Computed values

With r2SCAN, we obtain for the SrZnGa₂ (001) surface [Cmcm, No. 63] (6.7 Å film) a surface energy of 0.61 J m-2. With r2SCAN, we obtain for the Pd₃AuZn (001) surface [C2/c, No. 15] (9.0 Å film) a surface energy of 1.25 J m-2. With HSE06, we obtain for the SrSn₂Se₃ (110) surface [Pmc2₁, No. 26] (11.3 Å film) a surface energy of 0.25 J m-2. With LDA, we obtain for the B2 TiRu (110) surface (12.9 Å film) (remark: doubtful: it includes the strain energy of another functional's geometry) a surface energy of 3.08 J m-2. With r2SCAN, we obtain for the Mg₄Zr₅ (100) surface [I4/mmm, No. 139] (14.1 Å film) a surface energy of 1.58 J m-2. Calculations on the Nb₄GeSe₈ (001) surface [F4̄3m, No. 216] (15.6 Å film) with PET-OMat-S (machine-learned potential) yield a surface energy of 0.21 J m-2. Calculations on the AgSbSe (010) surface [Pnma, No. 62] (8.6 Å film) with MS-B86bl (remark: doubtful: it includes the strain energy of another functional's geometry) yield a surface energy of 0.24 J m-2. Calculations on the SrCaNiZn (112̄0) surface [R3m, No. 160] (4.2 Å film) with AM05 yield a surface energy of 0.93 J m-2. With mBEEF, we obtain for the (110) surface of MnIr2Al3 [P4/mmm] (8.3 Å film) (remark: doubtful: it includes the strain energy of another functional's geometry) a surface energy of 2.08 J m-2. With HSE06, we obtain for the SrBe₂N₂ (101) surface [I4/mcm, No. 140] (8.9 Å film) a surface energy of 1.31 J m-2. With r2SCAN, we obtain for the RbGaP (010) surface [C2/m, No. 12] (9.9 Å film) a surface energy of 0.40 J m-2. With PET-OMAD-S+D3(BJ) (machine-learned potential), we obtain for the LiVSe₂ (112̄0) surface [R3m, No. 160] (10.1 Å film) a surface energy of 1.56 J m-2.